Calculated properties

ωB97M-V//ωB97X-D3(BJ) predicts that gaseous CF3OCF3 (name: bis(trifluoromethyl) ether) (remark: not checked against measurements; spin-contaminated) has an anion vertical detachment energy (anion consists of loosely bound fragments) of 4.96 eV.

B2GP-PLYP-D3(BJ)//ωB97X-D3(BJ) predicts that gaseous YCl3(SMe2) (name: trichloro(dimethyl sulfide)yttrium) (remark: not checked against measurements; not a one-electron transition, so may not be a spectrum's first strong band) has an anion vertical detachment energy (anion consists of loosely bound fragments) of 4.85 eV.

CCSD(T)//ωB97X-D3(BJ) predicts that gaseous InH3(PMe3) (name: trihydrido(trimethylphosphine)indium) (remark: not checked against measurements; the ion is at best metastable) has an anion vertical detachment energy (anion consists of loosely bound fragments) of 1.42 eV.

ωB97M-V//ωB97X-D3(BJ) gives gaseous MnO3 (name: manganese trioxide) (remark: not checked against measurements; the double hybrid and the other functionals disagree; spin-contaminated) an anion VDE of 3.88 eV.